Computed values

r²SCAN+rVV10 predicts that a substrate-free ZrO2 film with a thickness of 6 cation layers, cut parallel to the (001) plane of the polar Pca21 crystal (polar axis ∥ c, 1×2 cell (53 Å²), F⁻ added on the (+) face and O→F substitution on the (−) face, 1 each per cell) (remark: not checked against measurements) has a d_1,2 (cation layers numbered from the P+ surface) of 2.482 Å, a d_2,3 (cation layers numbered from the P+ surface) of 2.588 Å, a d_3,4 (cation layers numbered from the P+ surface) of 2.550 Å, a d_4,5 (cation layers numbered from the P+ surface) of 2.589 Å and a d_5,6 (cation layers numbered from the P+ surface) of 2.555 Å.

r²SCAN+rVV10 gives a free-standing (100) slab of tetragonal (P42/nmc) HfO2 with 8 cation layers (hkl for a 3.6 × 3.6 × 5.2 Å cell, ε_biax = -3%, bare) (remark: not checked against measurements; the film left that phase as it relaxed, and what it became depends on the search) an interlayer separation Δz between cation planes 1 and 2 (plane 1 at the surface, two-face average) of 1.839 Å, an interlayer separation Δz between cation planes 2 and 3 (plane 1 at the surface, two-face average) of 2.007 Å, an interlayer separation Δz between cation planes 3 and 4 (plane 1 at the surface, two-face average) of 2.011 Å and an interlayer separation Δz between cation planes 4 and 5 (plane 1 at the surface, two-face average) of 1.969 Å.

r²SCAN+rVV10 gives a free-standing (100) film of 6 cation layers cut from body-centred tetragonal (P42/mnm) AlN (indexed on a 5.3 × 5.3 × 3.1 Å cell, bare) (remark: not checked against measurements) an interlayer separation Δz between cation planes 1 and 2 (plane 1 at the surface, two-face average) of 2.498 Å, an interlayer separation Δz between cation planes 2 and 3 (plane 1 at the surface, two-face average) of 2.609 Å and an interlayer separation Δz between cation planes 3 and 4 (plane 1 at the surface, two-face average) of 2.627 Å.

r²SCAN+rVV10 gives an isolated Al2O3(001) slab of 6 cation layers built from the θ phase (C2/m) (indexed on a 11.8 × 2.9 × 5.6 Å cell, 2×1 cell, with 2 × (O replaced by 2 F) on each face per 34 Å² cell) (remark: not checked against measurements) an interlayer separation Δz between cation planes 1 and 2 (plane 1 at the surface, two-face average) of 2.615 Å, an interlayer separation Δz between cation planes 2 and 3 (plane 1 at the surface, two-face average) of 2.842 Å and an interlayer separation Δz between cation planes 3 and 4 (plane 1 at the surface, two-face average) of 2.606 Å.

r²SCAN+rVV10 gives a substrate-free Hf0.5Zr0.5O2 film with a thickness of 8 cation layers, cut parallel to the (011) plane of the polar Pca21 crystal (spontaneous polarization along c, Hf/Zr/Hf/Zr plane sequence, 4 H2O/37 Å² adsorbed on each face, 1 H⁺/37 Å² shifted from the + face to the − face) (remark: not checked against measurements) a d_1,2 (cation layers numbered from the P+ surface) of 1.639 Å, a d_2,3 (cation layers numbered from the P+ surface) of 1.856 Å, a d_3,4 (cation layers numbered from the P+ surface) of 1.755 Å, a d_4,5 (cation layers numbered from the P+ surface) of 1.808 Å, a d_5,6 (cation layers numbered from the P+ surface) of 1.767 Å and a d_6,7 (cation layers numbered from the P+ surface) of 1.817 Å.

r²SCAN+rVV10 gives a freestanding anatase (I41/amd) TiO2 (001) slab with 6 cation layers (2×2 cell, with 1 × (O replaced by 2 Cl) on each face per 57 Å² cell) (remark: not checked against measurements) an interlayer separation Δz between cation planes 1 and 2 (plane 1 at the surface, two-face average) of 2.355 Å, an interlayer separation Δz between cation planes 2 and 3 (plane 1 at the surface, two-face average) of 2.384 Å and an interlayer separation Δz between cation planes 3 and 4 (plane 1 at the surface, two-face average) of 2.382 Å.

r²SCAN+rVV10 gives a free-standing (110) film of 8 cation layers cut from rutile (P42/mnm) SnO2 (bare) (remark: not checked against measurements) an interlayer separation Δz between cation planes 1 and 2 (plane 1 at the surface, two-face average) of 3.401 Å, an interlayer separation Δz between cation planes 2 and 3 (plane 1 at the surface, two-face average) of 3.356 Å, an interlayer separation Δz between cation planes 3 and 4 (plane 1 at the surface, two-face average) of 3.357 Å and an interlayer separation Δz between cation planes 4 and 5 (plane 1 at the surface, two-face average) of 3.357 Å.